Simulation summary

[r2SCAN+SOC] γ-iron oxyhydroxide in Cmcm: MAE/V = 0.62 MJ/m³, magnetic anisotropy energy (MAE) = 0.14 meV per magnetic atom; vs expt.: FeO2H (α (goethite), Pnma): magnetic anisotropy constant 0.06 MJ/m³